We ran LDA on a neutral interstitial B atom in β1-trinickel silicide (32-atom supercell, Si-rich conditions) (remark: doubtful: it includes the strain energy of another functional's geometry) and found that its formation energy is 0.02 eV. We ran r²SCAN on the neutral S self-interstitial in Mg₃CdS₄ (space group Pm-3m, cubic) (32-atom supercell, referenced to the pure elements) (remark: doubtful: it includes the strain energy of another functional's geometry) and found that its formation energy is 1.65 eV. We ran SevenNet-l3i5 (machine-learned potential) on a neutral interstitial O atom in zincblende zirconium carbide (space group F-43m, cubic) (32-atom supercell, C-rich conditions) and found that its formation energy is -2.09 eV. When a neutral Cd monovacancy in ScCdInO₄ (space group R3m, rhombohedral) (49-atom supercell, referenced to the pure elements) is calculated with r²SCAN+D3(BJ)-ATM, the formation energy is 6.10 eV. When a neutral Ti monovacancy (site 3 of 3) in Ti₃TaAl₈ (space group Imm2, orthorhombic) (24-atom supercell, referenced to the pure elements) is calculated with MS2 (remark: doubtful: it includes the strain energy of another functional's geometry), the formation energy is 2.00 eV. We ran PBEsol on a neutral O monovacancy (site 3 of 3) in Ta₂O₅ (tantalum pentoxide) (space group Cmmm, orthorhombic) (28-atom supercell, Ta-rich conditions) and found that its formation energy is 2.48 eV. When neutral antisite Sc on the In sublattice in ScInN₂ (space group R-3m, rhombohedral) (28-atom supercell, referenced to the pure elements) is calculated with PBE, the formation energy is -4.40 eV. When a neutral Se monovacancy in Cd₂SSe (space group P-4m2, tetragonal) (32-atom supercell, referenced to the pure elements) is calculated with LDA (remark: doubtful: it includes the strain energy of another functional's geometry), the formation energy is 3.84 eV. When the neutral S self-interstitial in RuGeS (space group Pmn2₁, orthorhombic) (24-atom supercell, referenced to the pure elements) is calculated with PBE, the formation energy is 3.86 eV. We ran SevenNet-0 (machine-learned potential) on a neutral O monovacancy (site 1 of 4) in K₃Ta₂NbO₉ (space group P4/mmm, tetragonal) (30-atom supercell, referenced to the pure elements) and found that its formation energy is 5.51 eV. We ran PBEsol on the neutral N self-interstitial in Zr₄CN₃ (space group C2/m, monoclinic) (32-atom supercell, referenced to the pure elements) and found that its formation energy is 2.00 eV. When a neutral C monovacancy (site 2 of 2) in Ti₆AlSiC₄ (space group P-6m2, hexagonal) (48-atom supercell, referenced to the pure elements) is calculated with LDA (remark: doubtful: it includes the strain energy of another functional's geometry), the formation energy is 2.52 eV. When a neutral As-on-Al antisite in Ga2AlAs3 (space group P3m1) (24-atom cell, from the pure elements) is calculated with revPBE+D3(BJ) (remark: doubtful: it includes the strain energy of another functional's geometry), the formation energy is 2.10 eV. When a neutral P monovacancy in NbPS (space group Immm, orthorhombic) (30-atom supercell, referenced to the pure elements) is calculated with r²SCAN (remark: doubtful: it includes the strain energy of another functional's geometry), the formation energy is 1.18 eV. When neutral antisite Zn on the Hg sublattice in Mg₂HgZnO₄ (space group Amm2, orthorhombic) (32-atom supercell, referenced to the pure elements) is calculated with WC (remark: doubtful: it includes the strain energy of another functional's geometry), the formation energy is -2.22 eV. When a neutral Ni monovacancy in Ir₂NiSi₆ (space group C2/m, monoclinic) (36-atom supercell, referenced to the pure elements) is calculated with RPBE (remark: doubtful: it includes the strain energy of another functional's geometry), the formation energy is 2.29 eV.